crystal & space group & case & functional & result & expt. \\
\hline
NbAuGe & Pnma & - & r²SCAN & calculated density 11.73 g cm⁻³; energy above the convex hull of competing phases 177 meV/atom; cohesive energy (E_coh) 4.71 eV atom⁻¹; DOS(E_F) 0.18 per eV per atom & - \\
perovskite YMnO₃ & - & - & r²SCAN & calculated density 5.64 g cm⁻³; energy above the convex hull of competing phases -39 meV/atom; cohesive energy (E_coh) 6.20 eV atom⁻¹ & YMnO3 (hexagonal, P63cm): density 5.14 g/cm³ (single crystal) \\
CoMn2F6 & P-31m & - & r²SCAN & calculated density 4.30 g cm⁻³; cohesive energy (E_coh) 4.45 eV atom⁻¹ & - \\
tetragonal Ba₂Cu₃O₄Br₂ & I4/mmm, tetragonal & - & r2SCAN+rVV10 & calculated density 5.15 g cm⁻³; energy above the convex hull of competing phases 8 meV/atom; cohesive energy (E_coh) 4.52 eV atom⁻¹ & - \\
hexagonal UBeSi & P6₃/mmc, hexagonal & no spin & r²SCAN & calculated density 9.33 g cm⁻³; cohesive energy (E_coh) 4.82 eV atom⁻¹; DOS(E_F) 0.977 per eV per atom & - \\
HfWCo & Imma & no spin & r²SCAN & calculated density 14.82 g cm⁻³; cohesive energy (E_coh) 6.42 eV atom⁻¹; DOS(E_F) 1.11 per eV per atom & - \\
cubic Be₂C & Fm3̄m, cubic & - & GGA-PBE & calculated density 2.46 g cm⁻³; energy above the convex hull of competing phases -234 meV/atom; cohesive energy (E_coh) 5.34 eV atom⁻¹ & density 2.44 g/cm³ (X-ray), cohesive energy 5.12 eV per atom (cubic, atomization energy from thermochemical data at 298 K) \\
α-PbF₂ & - & - & r2SCAN+rVV10 & calculated density 8.72 g cm⁻³; energy above the convex hull of competing phases -203 meV/atom; cohesive energy (E_coh) 4.22 eV atom⁻¹ & density 8240 kg/m³ (orthorhombic, 298 K), cohesive energy 244.2 kcal/mol (PbCl2 type) \\
hexagonal SrAs & P6̄2m, hexagonal & - & GGA-PBE & calculated density 4.31 g cm⁻³; energy above the convex hull of competing phases -28 meV/atom; cohesive energy (E_coh) 3.38 eV atom⁻¹; DOS(E_F) 0.02 per eV per atom & - \\
tetragonal K₂Cu₈S₇ & I4̄m2, tetragonal & - & r²SCAN & calculated density 4.44 g cm⁻³; cohesive energy (E_coh) 3.67 eV atom⁻¹; DOS(E_F) 0.619 per eV per atom & - \\
orthorhombic CsSbTeO₆ & Imma, orthorhombic & - & r2SCAN+rVV10 & calculated density 5.98 g cm⁻³; energy above the convex hull of competing phases -92 meV/atom; cohesive energy (E_coh) 4.18 eV atom⁻¹ & - \\
trigonal V₂WBr₁₂ & P3̄1m, trigonal & - & r2SCAN+U+rVV10 & calculated density 4.84 g cm⁻³; energy above the convex hull of competing phases 3 meV/atom & - \\